DFT results

* HfMn2As2 in I4/mmm: DFT-HSE06 density of states within about 0.2 eV of the Fermi energy 0.439 states/eV per atom
* Bi1 Ga1 O6 S1 in P312: DFT-PBEsol hole effective mass m_h* harmonically averaged over directions 0.629 m0, G_Hill 71.79 GPa, Young's modulus (Voigt–Reuss–Hill average) 188.1 GPa, elastic modulus C11 304.8 GPa, elastic modulus C12 151.1 GPa, elastic modulus C13 97.24 GPa
* Ge1 S4 Te1 in P2/m, on the lattice of SnTeS4: r2SCAN+D3(BJ) G_Hill 16.50 GPa, Young's modulus (Voigt–Reuss–Hill average) 39.73 GPa, Voigt-Reuss-Hill Poisson ratio ν_VRH 0.204
* Sb1 Sn1 Ti4 in P-6m2: optB88-vdW density of states within about 0.2 eV of the Fermi energy 1.154 states/eV per atom
* Cd2 Hg1 Mg3 Te6 in Cm: vdW-DF2 hole effective mass m_h* harmonically averaged over directions 0.243 m0
* Ge1 In1 P1 in Cm: PET-OMat-S (machine-learned potential) formation energy 0.12 eV per atom
* C5H5Cl3Hf in P21/m, at 1.5 GPa: r2SCANh calculated smallest direct gap 4.894 eV
* Cu1 O3 Ru1 in R-3: optPBE-vdW density of states within about 0.2 eV of the Fermi energy 0.843 states/eV per atom
* Mn2Cu9Sb in P4/mmm: DFT-PBEsol density of states within about 0.4 eV of the Fermi energy 0.531 states/eV per atom, degree of spin polarisation around E_F -45.03 %, max. atomic spin moment m_s 3.649 μB
* Na1 S2 Ti1 in P-3m1, at 5 GPa: DFT-r2SCAN unit-cell parameter a 3.438 Å, unit-cell parameter c 6.632 Å, theoretical density 3.302 g/cm^3, mean NN distance 2.521 Å, minimum first-shell coordination distance d_min of Ti 2.450 Å, maximum first-shell bond length around titanium 2.450 Å
* N3 Ti1 V1 Zr1 in P3m1, -3% biaxial strain in the (11-20) plane: DFT (LDA) average volume per atom 9.4 Å3/atom
* Al3 Hf2 Ru1 in P63/mmc: PET-OMat-S (machine-learned potential) G_Hill 86.42 GPa, Young's modulus (Voigt–Reuss–Hill average) 214.3 GPa, elastic modulus C11 235.5 GPa, elastic modulus C12 86.31 GPa, elastic modulus C13 85.73 GPa, elastic modulus C33 248.9 GPa
* Ir1 Rh1 Si2 in P21/m, +1% biaxial strain in the (010) plane: DFT-r2SCAN average volume per atom 14.0 Å3/atom
* Mn1 Sn6 in Cmcm, at 3 GPa: DFT-PBEsol density of states within about 0.4 eV of the Fermi energy 0.610 states/eV per atom, degree of spin polarisation around E_F -15.12 %, max. atomic spin moment m_s 3.037 μB
* Ga3 La2 Ni4 Zn1 in P-4m2: SCAN+rVV10 (remark: doubtful: it includes the strain energy of another functional's geometry) formation energy -0.54 eV per atom
* F1 K3 Se1 in Pm-3m: PBEsol+D3(BJ) electron effective mass 0.29 m0